[LDA] MgTiAu4 (space group Cmmm, no. 65): average volume per atom = 16.3 Å^3/atom
[r²SCAN+rVV10] Ga2Al4As3Sb3 (space group P3m1): average volume per atom = 25.9 Å^3/atom
[PET-MAD-S 1.6 (machine-learned potential)] Sr2MgHgAs4 (space group I-4m2): average volume per atom = 24.7 Å^3/atom
[HISS+SOC] YPdAl5 (space group P4/mmm), -1% uniaxial strain along [100]: average volume per atom = 18.0 Å^3/atom